PET-OMAD-S (machine-learned potential) run on AgInCuSn [Pm], -1% [001] uniaxial strain finished: strain energy = 0.170 meV atom⁻¹, uniaxial stress (+ tensile, − compressive) = -0.284 GPa
GFN1-xTB (tight binding) run on ordered Sn0.25Si0.25Ge0.5 [C2/m], under biaxial strain of +2% in the (001) plane, other dimensions fixed finished: strain energy = 9.445 meV atom⁻¹, mean in-plane stress σ_∥ (positive = tensile) = 2.878 GPa
LDA run on BiSb3Se6 [R3m], biaxial ε_∥ = -1.5%, (0001) plane finished: strain energy = 3.848 meV atom⁻¹, mean in-plane stress σ_∥ (positive = tensile) = -1.580 GPa
PBEsol run on LiCl [P63mc], +3% shear strain between [0001] and [11-20] finished: strain energy = 0.466 meV atom⁻¹, shear stress component = 0.245 GPa
MACE-MPA-0 (machine-learned potential) run on In2GaAlO6 [Cm], +1.5% biaxial strain in the (001) plane finished: strain energy = 3.092 meV atom⁻¹, mean in-plane stress σ_∥ (positive = tensile) = 2.562 GPa
PBE run on ordered W0.5Mo0.5S2, nanosheet, under an in-plane biaxial strain of -0.5% finished: strain energy = 0.976 meV atom⁻¹, average in-plane stress σ_2D (+ tensile, − compressive) = -0.879 N/m
PET-OMAD-S (machine-learned potential) run on ordered Cd0.5Zn0.5S [R3m], biaxial ε_∥ = -3%, (0001) plane finished: strain energy = 14.33 meV atom⁻¹, mean in-plane stress σ_∥ (positive = tensile) = -3.616 GPa
LDA run on wurtzite aluminum arsenide, -0.75% [1-100] uniaxial strain finished: strain energy = 0.457 meV atom⁻¹, uniaxial stress (+ tensile, − compressive) = -0.818 GPa
SevenNet-0 (machine-learned potential) run on Pb4SnSe5 [I4/mmm], biaxial ε_∥ = -0.8%, (001) plane finished: strain energy = 1.306 meV atom⁻¹, mean in-plane stress σ_∥ (positive = tensile) = -0.906 GPa
PBE+D3 run on Bi3Sb [Pm], +2.25% uniaxial deformation along [001], cell otherwise fixed finished: strain energy = 3.165 meV atom⁻¹, uniaxial stress (+ tensile, − compressive) = 1.232 GPa
PET-OMat-S (machine-learned potential) run on PtSe2, sheet, +2.4% uniaxial strain in its plane, at right angles to a shortest lattice vector, other dimensions held finished: strain energy = 4.659 meV atom⁻¹, 2D uniaxial stress σ (positive in tension) = 1.544 N/m
PET-OMAD-S (machine-learned potential) run on Sc4RuZnGa2 [R-3m], -1.5% [0001] uniaxial strain finished: strain energy = 2.301 meV atom⁻¹, uniaxial stress (+ tensile, − compressive) = -2.844 GPa
rev-vdW-DF2 run on WMo3Se2Te6 [Pm], under biaxial strain of +1% in the (001) plane, other dimensions fixed finished: strain energy = 2.341 meV atom⁻¹, mean in-plane stress σ_∥ (positive = tensile) = 1.623 GPa
PET-OMAD-S+D3(BJ) (machine-learned potential) run on CsPbCl2Br perovskite [P4/mmm], biaxial ε_∥ = +2.4%, (100) plane finished: strain energy = 7.750 meV atom⁻¹, mean in-plane stress σ_∥ (positive = tensile) = 1.345 GPa
PBE+D3(BJ) run on trigonal Te [P3121], +4.5% shear strain between [1-100] and [0001] finished: strain energy = 10.58 meV atom⁻¹, shear stress component = 2.440 GPa
LDA run on ZrSn3C4 [P-43m], +1.5% uniaxial deformation along [001], cell otherwise fixed (remark: doubtful: it includes the strain energy of another functional's geometry) finished: strain energy = 6.455 meV atom⁻¹
PBE+D3(BJ) run on TiS2 [P-3m1], +2.4% biaxial strain in the (0001) plane finished: strain energy = 9.657 meV atom⁻¹, mean in-plane stress σ_∥ (positive = tensile) = 3.752 GPa
PET-MAD-S 1.6 (machine-learned potential) run on In4GaAlP6 [Cm], +3% uniaxial strain along [100] finished: strain energy = 4.738 meV atom⁻¹, uniaxial stress (+ tensile, − compressive) = 2.187 GPa
PBEsol run on Cu2CdSnTe4 [I-42m], under biaxial strain of +2.4% in the (001) plane, other dimensions fixed finished: strain energy = 10.58 meV atom⁻¹, mean in-plane stress σ_∥ (positive = tensile) = 2.375 GPa
PBEsol run on Ba2LaNbO6 [C2/m], under biaxial strain of -2.4% in the (010) plane, other dimensions fixed finished: strain energy = 19.08 meV atom⁻¹, mean in-plane stress σ_∥ (positive = tensile) = -8.549 GPa
PBE run on h-tungsten trioxide [P6/mmm], +1% uniaxial deformation along [11-20], cell otherwise fixed finished: strain energy = 1.566 meV atom⁻¹, uniaxial stress (+ tensile, − compressive) = 3.630 GPa
PET-MAD-S 1.6 (machine-learned potential) run on Nb2V2CN3 [Imm2], -1.5% [001] uniaxial strain finished: strain energy = 3.858 meV atom⁻¹, uniaxial stress (+ tensile, − compressive) = -8.135 GPa
LDA run on alpha-aluminum hydride, +2% uniaxial deformation along [0001], cell otherwise fixed finished: strain energy = 1.190 meV atom⁻¹, uniaxial stress (+ tensile, − compressive) = 2.409 GPa
GFN1-xTB (tight binding) run on ordered Ga0.75Al0.25N [Cm], +1.5% [001] uniaxial strain finished: strain energy = 1.281 meV atom⁻¹, uniaxial stress (+ tensile, − compressive) = 2.133 GPa
PET-OMat-S (machine-learned potential) run on Si7C [Amm2], under biaxial strain of -3.6% in the (001) plane, other dimensions fixed finished: strain energy = 34.50 meV atom⁻¹, mean in-plane stress σ_∥ (positive = tensile) = -9.301 GPa
PET-OMat-S (machine-learned potential) run on MgGa2GeN4 [I-4], biaxial ε_∥ = +1.5%, (001) plane finished: strain energy = 3.878 meV atom⁻¹, mean in-plane stress σ_∥ (positive = tensile) = 3.394 GPa
PBE run on GaAlAsSb [R3m], biaxial ε_∥ = -2%, (0001) plane finished: strain energy = 8.278 meV atom⁻¹, mean in-plane stress σ_∥ (positive = tensile) = -2.474 GPa
LAK run on ordered AlP0.25As0.75 [Pmm2], biaxial ε_∥ = +1%, (001) plane finished: strain energy = 1.839 meV atom⁻¹, mean in-plane stress σ_∥ (positive = tensile) = 1.273 GPa
MEAM (force field) run on 21R-silicon carbide, +1.5% [1-100] uniaxial strain finished: strain energy = 2.559 meV atom⁻¹, uniaxial stress (+ tensile, − compressive) = 5.299 GPa
PET-OMat-S (machine-learned potential) run on GeSc2Se2Te2 [I-4m2], biaxial ε_∥ = -1.2%, (001) plane finished: strain energy = 3.428 meV atom⁻¹, mean in-plane stress σ_∥ (positive = tensile) = -1.786 GPa
SevenNet-0 (machine-learned potential) run on ordered Sn0.5Ge0.25Si0.25 [Pmm2], -0.75% [100] uniaxial strain (remark: doubtful: it relaxed to a cell whose proportions differ from the given one's by over 8%) finished: strain energy = 0.103 meV atom⁻¹, uniaxial stress (+ tensile, − compressive) = -0.157 GPa
MACE-MPA-0 (machine-learned potential) run on CaZrC4 [P-1], under biaxial strain of +3.6% in the (001) plane, other dimensions fixed finished: strain energy = 23.60 meV atom⁻¹, mean in-plane stress σ_∥ (positive = tensile) = 7.139 GPa